Calculated properties

Calculations on WAl (P-6m2) (on the lattice of TiAl) with DFT-PBE yield a density of electronic states g(E) within roughly 0.2 eV on either side of the Fermi level of 0.647 states/eV per atom and a Fermi velocity averaged over the Fermi surface of 5.973 10⁵ m/s.
With DFT-r2SCAN, we obtain for Li2PdAl (F-43m) a density of electronic states g(E) within roughly 0.2 eV on either side of the Fermi level of 0.350 states/eV per atom and a Fermi velocity averaged over the Fermi surface of 8.990 10⁵ m/s.